Computed values

With HSE06 on r2SCAN+rVV10 geometries, we obtain for Ti4Ca5O13 (Cmc2_1) a computed band-gap energy of 4.01 eV.

With HSE06 on r2SCAN+rVV10 geometries, we obtain for tetragonal (P42/nmc) HfO2 with Ba on 6.25% of the cation sites and compensating vacancies on 3.12% of the O sites (clamped to the polar phase's (111) plane at 0% biaxial strain, in its own lowest orientation, one quasi-random Hf30Ba2O62 cell) (remark: not checked against measurements; the tetragonal cell is distorted, and is tetragonal only on average) a computed band-gap energy (counting any defect levels) of 5.89 eV.